rev-vdW-DF2 gives the band of the rock of CH3 bonded to N (mixed with the rock of CH3 bonded to C; the lower in wavenumber of 2 such; 2 modes per cell) at the reacting site before the step O-Hf(NEtMe)(OH)2* + H2O → O-Hf(OH)3* + HNEtMe (earlier: Hf(NEtMe)4 binds at O-H and loses NEtMe as HNEtMe, then H2O replaces the grafted group's NEtMe with OH, releasing HNEtMe (twice)) on α-cristobalite SiO2(101) with 4.9 single silanols per nm² (1.6 nm² cell) (remark: not checked against measurements) an out-of-plane IR intensity per cell of 4.1 km/mol.